First-principles data

## α-Al$_2$O$_3$, O-site P, charge -1, C2 symmetry, atom: the defect's P, with 4 Al as neighbours
PBEsol at r2SCAN's lattice results
single-atom (Einstein) wavenumber (stiffest axis, with all other atoms held): 632 cm-1

## diamond cubic Si, N-S pair ($\mathrm{N_{Si}}$–$\mathrm{S_{Si}}$), charge 0, C3v symmetry, atom: the defect's N, with 3 Si as neighbours
r²SCAN results
single-atom (Einstein) wavenumber (stiffest axis, with all other atoms held): 609 cm-1
single-atom (Einstein) wavenumber (middle axis, with all other atoms held): 609 cm-1
single-atom (Einstein) wavenumber (softest axis, with all other atoms held): 346 cm-1

## 4H-SiC, complex of C-site S and Si-site vanadium, 4H polytype, charge +2, Cs but nearly C3v symmetry, atom: the defect's S, with 3 Si and 1 V as neighbours
HSE06 at r2SCAN's lattice results
single-atom (Einstein) wavenumber (stiffest axis, with all other atoms held): 402 cm-1

## quartz (SiO$_2$) in P3$_2$21, B-B pair ($\mathrm{B_{Si}}$–$\mathrm{B_{Si}}$), charge -1, C1 symmetry, atom: the defect's B with the longer distance to its nearest O, with 4 O as neighbours
r²SCAN results
single-atom (Einstein) wavenumber (stiffest axis, with all other atoms held): 880 cm-1
single-atom (Einstein) wavenumber (middle axis, with all other atoms held): 841 cm-1
single-atom (Einstein) wavenumber (softest axis, with all other atoms held): 637 cm-1

## β-Si3N4 in P63/m, interstitial Si, charge -2, Cs symmetry, atom: the defect's Si, with 2 N and 4 Si as neighbours
PBEsol at r2SCAN's lattice results
single-atom (Einstein) wavenumber (stiffest axis, with all other atoms held): 403 cm-1

## ferroelectric orthorhombic HfO$_2$, F-N pair ($\mathrm{F_{O}}$–$\mathrm{N_{O}}$), charge +2, at a 3-fold site of O, C1 symmetry, atom: the defect's F, with 3 Hf and 2 O as neighbours
r²SCAN results
single-atom (Einstein) wavenumber (stiffest axis, with all other atoms held): 433 cm-1
single-atom (Einstein) wavenumber (middle axis, with all other atoms held): 314 cm-1
single-atom (Einstein) wavenumber (softest axis, with all other atoms held): 244 cm-1

## wurtzite BeO in P63mc, interstitial H, charge -1, C3v symmetry, atom: the defect's H, with 3 Be as neighbours
r²SCAN results
single-atom (Einstein) wavenumber (stiffest axis, with all other atoms held): 2042 cm-1
single-atom (Einstein) wavenumber (middle axis, with all other atoms held): 2037 cm-1
single-atom (Einstein) wavenumber (softest axis, with all other atoms held): 1648 cm-1

## HfSiO4 in I41/amd, F on O's site next to a vacancy of O, charge -2, Cs symmetry, atom: the defect's F, with 2 Hf, 1 O and 1 Si as neighbours
RPBE at r2SCAN's lattice results
single-atom (Einstein) wavenumber (stiffest axis, with all other atoms held): 419 cm-1

## m-ZrO$_2$, O-site F, charge +1, at a 3-fold site of O, C1 symmetry, atom: the defect's F, with 3 Zr and 2 O as neighbours
HSE06 at r2SCAN's lattice results
single-atom (Einstein) wavenumber (stiffest axis, with all other atoms held): 443 cm-1

## diamond-cubic Ge, C-H pair ($\mathrm{C_{Ge}}$–$\mathrm{H_{i}}$), at the measured lattice, charge -1, C3v symmetry, atom: the defect's C, with 1 H and 3 Ge as neighbours
r²SCAN results
single-atom (Einstein) wavenumber (stiffest axis, with all other atoms held): 870 cm-1
single-atom (Einstein) wavenumber (middle axis, with all other atoms held): 581 cm-1
single-atom (Einstein) wavenumber (softest axis, with all other atoms held): 581 cm-1

## wurtzite GaN in P63mc, P on N's site, charge 0, C3v symmetry, atom: the defect's P, with 4 Ga as neighbours
r²SCAN results
single-atom (Einstein) wavenumber (stiffest axis, with all other atoms held): 445 cm-1
single-atom (Einstein) wavenumber (middle axis, with all other atoms held): 439 cm-1
single-atom (Einstein) wavenumber (softest axis, with all other atoms held): 437 cm-1

## c-In$_2$O$_3$, Al-C pair ($\mathrm{Al_{In}}$–$\mathrm{C_{O}}$), charge +2, C1 symmetry, atom: the defect's C, with 2 O and 1 Al as neighbours
r²SCAN results
remark: the structure may be metastable in r2SCAN
single-atom (Einstein) wavenumber (stiffest axis, with all other atoms held): 1166 cm-1
single-atom (Einstein) wavenumber (middle axis, with all other atoms held): 1142 cm-1
single-atom (Einstein) wavenumber (softest axis, with all other atoms held): 439 cm-1

## β-Ga$_2$O$_3$ in C2/m, N-N pair ($\mathrm{N_{O}}$–$\mathrm{N_{O}}$), charge 0, at a 3-fold site of O, C2h symmetry, atom: the other of the defect's two N, with 1 N and 3 Ga as neighbours
HSE06 at r2SCAN's lattice results
single-atom (Einstein) wavenumber (stiffest axis, with all other atoms held): 673 cm-1

## Si$_2$N$_2$O in Cmc2$_1$, C-C pair ($\mathrm{C_{N}}$–$\mathrm{C_{N}}$), charge 0, C1 symmetry, atom: one of the defect's two C, with 3 Si as neighbours
r²SCAN results
single-atom (Einstein) wavenumber (stiffest axis, with all other atoms held): 916 cm-1
single-atom (Einstein) wavenumber (middle axis, with all other atoms held): 899 cm-1
single-atom (Einstein) wavenumber (softest axis, with all other atoms held): 441 cm-1

## BN in F-43m, C on N's site next to S on N's site, charge +1, Cs symmetry, atom: the defect's C, with 4 B as neighbours
HSE06 at r2SCAN's lattice results
single-atom (Einstein) wavenumber (stiffest axis, with all other atoms held, 96-site cell, one k-point): 985 cm-1

## InGaZnO$_4$ in P2/m, N-W pair ($\mathrm{N_{O}}$–$\mathrm{W_{In}}$), Ga and Zn ordered in rows, charge +2, Cs symmetry, atom: the defect's N, with 1 W, 1 Ga and 2 In as neighbours
r²SCAN results
single-atom (Einstein) wavenumber (stiffest axis, with all other atoms held): 870 cm-1
single-atom (Einstein) wavenumber (middle axis, with all other atoms held): 411 cm-1
single-atom (Einstein) wavenumber (softest axis, with all other atoms held): 377 cm-1

## fluorite CaF$_2$, O-H pair ($\mathrm{O_{F}}$–$\mathrm{H_{i}}$), charge 0, C3v symmetry, atom: the defect's H, with 1 O and 3 Ca as neighbours
r²SCAN results
single-atom (Einstein) wavenumber (stiffest axis, with all other atoms held): 3629 cm-1
single-atom (Einstein) wavenumber (middle axis, with all other atoms held): 788 cm-1
single-atom (Einstein) wavenumber (softest axis, with all other atoms held): 785 cm-1

## C in Fd-3m, interstitial C next to interstitial C, charge +1, C2h symmetry, atom: one of the defect's two C, with 3 C as neighbours
r²SCAN results
remark: the defect has a further local mode, which wasn't calculated
single-atom (Einstein) wavenumber (stiffest axis, with all other atoms held): 1616 cm-1
single-atom (Einstein) wavenumber (middle axis, with all other atoms held): 1356 cm-1
single-atom (Einstein) wavenumber (softest axis, with all other atoms held): 652 cm-1

## tungstenite (WS$_2$) in P6$_3$/mmc, H in an interstitial position, 2H polytype, at the measured lattice, charge -1, Cs symmetry, atom: the defect's H, with 1 S as neighbours
r²SCAN results
single-atom (Einstein) wavenumber (stiffest axis, with all other atoms held): 1507 cm-1
single-atom (Einstein) wavenumber (middle axis, with all other atoms held): 798 cm-1
single-atom (Einstein) wavenumber (softest axis, with all other atoms held): 697 cm-1